Calculated properties

Compound, Case, Method, Remark, Shortest C–C nearest-neighbor distance [Å], Shortest C–Al nearest-neighbor distance [Å], Shortest C–Ni nearest-neighbor distance [Å], Shortest Al–Al nearest-neighbor distance [Å], Shortest Al–Ni nearest-neighbor distance [Å], Shortest Ni–Ni nearest-neighbor distance [Å]
a-Ni72Al18C10, "rapid quench from the liquid, moments initialised ferromagnetically", DFT-PBEsol, some light atoms bonded to each other; a learned potential made the glass, 1.46, 2.18, 1.79, 2.58, 2.25, 2.24